Calculated properties

- CH3CH2I(ads) on W(110): optB88-vdW//rev-vdW-DF2 (remark: the same calculation in rev-vdW-DF2 missed its lab check on binding energies) adsorption free energy in the harmonic approximation at 200 °C and 10 Pa -0.12 eV, adsorption free energy in the harmonic approximation at 300 °C and 10 Pa 0.12 eV, adsorption free energy in the harmonic approximation at 400 °C and 10 Pa 0.36 eV